Computed values

An O atom (bonded to 2 Ga and 2 Zn; 3.88 Å from the defect) at an O vacancy (charge +2; the missing O was bonded to 2 In and 2 Zn; nearest metals In at 2.4 Å, Zn at 2.4 Å, In at 2.4 Å, Zn at 2.5 Å and Zn at 3.2 Å) in amorphous InGaZnO4 (cooled at 270 K/ps) was studied in HSE06 on r2SCAN geometries (remark: such values missed their lab check; a learned potential made the glass), where its ¹⁷O C_Q equals 2.80 MHz.